Calculated properties

Task: estimate the PBEsol result for Au2 Hf1 (I4/mmm, #139).
Answer: density of states within about 0.2 eV of the Fermi level 0.478 states/eV per atom, mean Fermi velocity 3.095 10⁵ m/s, Drude plasma energy (mean over directions) 2.956 eV, Drude plasma energy (in the basal plane) 3.113 eV, Drude plasma energy (along c) 2.615 eV and resistivity times mean free path, ρλ (mean over directions) 22.32 10⁻¹⁶ Ω m²

Task: estimate the PBE result for ordered Sc₀.₅Al₀.₅N (P4/mmm, #123).
Answer: lowest optical phonon at the zone centre (negative if imaginary) 142.0 cm⁻¹

Task: estimate the PBEsol result for Mn1 Ni1 P1 (P6̄2m, #189) ((112̄0) plane strained biaxially by -1.6%).
Answer: volume 11 Å³/atom

Q: What does LDA give for Ga10 Ni2 Sc1 Y1 (Pmmm, #47)?
A: The longest distance from Sc to its first shell of neighbours is 2.863 Å.